Computed values

Formula	Symmetry	Case	Functional	Remark	Isotropic ²⁹Si hyperfine coupling a [MHz]	Axial ²⁹Si hyperfine coupling b (A∥ = a + 2b) [MHz]
Si-I	-	interstitial As (Asᵢ), charge 0, spin 1/2, about Cs symmetry, nucleus: Si with 1 As at 2.27 Å and 3 Si at 2.28 to 2.37 Å, 2.27 Å from the atom with the most spin	DD-PBE0 on HSE06 geometries	the isotropic part lacks core polarization	2.18	-9.96
beta-Si₃N₄	-	interstitial O (Oᵢ), charge -1, spin 1/2, about Cs symmetry, nucleus: Si with 1 O at 1.76 Å and 4 N at 1.77 to 1.92 Å, 1.76 Å from the atom with the most spin	r2SCAN on HSE06 geometries	this charge is never the stable one; the isotropic part lacks core polarization	26.0	-0.42
4H-SiC	-	vacancy–H defect pair (V_Si–Hᵢ), 4H polytype, charge -2, spin 1/2, on the quasi-cubic site of Si, about C1 symmetry, nucleus: Si with 4 C at 1.83 to 1.90 Å, 1.83 Å from the atom with the most spin, the higher in isotropic coupling's size of 2 such	DFT-HSE06	the isotropic part lacks core polarization	33.1	0.62
α-quartz SiO₂	No. 154	C–H defect pair (C_Si–Hᵢ), charge 0, spin 1/2, about C1 symmetry, nucleus: Si with 4 O at 1.60 to 1.65 Å, 2.67 Å from the atom with the most spin	r2SCAN on HSE06 geometries	this charge is never the stable one; the isotropic part lacks core polarization	-14.7	-1.88
zinc-blende SiGe	F-43m	vacancy of Ge, an ordered alloy, charge -3, spin 1/2, about C2v symmetry, nucleus: Si with 4 Ge at 2.40 to 2.43 Å, 4.32 Å from the atom with the most spin, mean of 4 alike	PBEsol on HSE06 geometries	a lower, rearranged state exists; the state is in doubt; the isotropic part lacks core polarization	-12.4	-2.16